{"compound": "elementary step Ru(PF₃)₅* → Ru(PF₃)₄* + PF₃* over Ru(0001) in the presence of 5.7 preadsorbed NH species per nm²", "system": "slab cell with a surface area of 1.59 nm²", "method": "rev-vdW-DF2", "remark": "this method missed its lab check on clean surfaces' barriers; only an estimate, as no saddle converged", "activation energy (Ea) relative to the adsorbed reactant state [eV]": 1.04, "ETS − E(gas-phase reactant) [eV]": 0.46}
{"compound": "amorphous Ga-Zn oxide (Ga:Zn = 1:5)", "system": "metal atom (of those within 4 Å) whose 1s level changes most at interstitial H (charge +1)", "method": "DFT (r2SCAN)", "remark": "such values missed their lab check; a learned potential made the glass; some sites include a lasting rearrangement of the glass", "average absolute value of e²qQ/h (C_Q) for ⁶⁷Zn at 22 such sites occupied by zinc [MHz]": 24.9, "lower end of the range of ⁶⁷Zn C_Q magnitudes across 22 sites occupied by zinc [MHz]": 12.4, "highest absolute value of C_Q(⁶⁷Zn) across 22 Zn-occupied sites [MHz]": 49.7, "SD (1σ) of abs(C_Q) for ⁶⁷Zn over 22 Zn sites [MHz]": 9.0, "gallium-71 quadrupolar coupling magnitude C_Q averaged across 6 sites where the atom is gallium [MHz]": 17.9, "absolute ⁷¹Ga C_Q (lowest of 6 sites where that metal is Ga) [MHz]": 14.0}